| formula | system | theory | remark | preferred charge state for a Fermi level at the valence band top of amorphous InGaZn₄O₇ [e] | stable defect charge for the Fermi level at the bottom of the conduction band of amorphous InGaZn₄O₇ [e] |
|---|---|---|---|---|---|
| O_i point defect near the interface of a-HfO₂ on a-InGaZn₄O₇ | z = 2.4 Å into a-HfO₂ (z = 0 at interface 1), bonding neighbors: q = +2, 3 Hf + 1 O, and q = -2, 4 Hf | HSE06 | one site in one model; shallow levels aren't counted; includes a wider rearrangement of the stack; the defect moves or rebonds away from this site | 2 | -2 |